{"formula": "monoclinic Ba2S8Zr3", "sg": "C2/m", "xc": "r2SCAN+rVV10", "DOS effective mass md* of the conduction band [m_e]": 2.0, "conduction-band effective DOS at room temperature [cm⁻³]": 7.1e+19, "splitting between the lowest and second-lowest conduction bands [eV]": 0.04, "hole effective mass mh* [m_e]": 1.9, "m*_DOS,h [m_e]": 3.3, "NV (300 K) [cm⁻³]": 1.5e+20}
{"formula": "orthorhombic LuO3Y", "sg": "Pnma", "xc": "r2SCAN", "DOS effective mass md* of the conduction band [m_e]": 0.50, "conduction-band effective DOS at room temperature [cm⁻³]": 8.8e+18, "splitting between the lowest and second-lowest conduction bands [eV]": 0.55, "hole effective mass mh* [m_e]": 1.6, "m*_DOS,h [m_e]": 1.4, "NV (300 K) [cm⁻³]": 4.3e+19}
{"formula": "monoclinic Ba2PaPrS6", "sg": "P21/c", "xc": "r2SCAN+rVV10", "DOS effective mass md* of the conduction band [m_e]": 20, "conduction-band effective DOS at room temperature [cm⁻³]": 2.2e+21, "splitting between the lowest and second-lowest conduction bands [eV]": 0.00, "hole effective mass mh* [m_e]": 3.7, "m*_DOS,h [m_e]": 9.7, "NV (300 K) [cm⁻³]": 7.5e+20}
{"formula": "Al2WO6", "sg": "P42/mnm", "xc": "r2SCAN", "DOS effective mass md* of the conduction band [m_e]": 1.2, "conduction-band effective DOS at room temperature [cm⁻³]": 3.2e+19, "splitting between the lowest and second-lowest conduction bands [eV]": 0.98, "hole effective mass mh* [m_e]": 1.7, "m*_DOS,h [m_e]": 1.7, "NV (300 K) [cm⁻³]": 5.6e+19}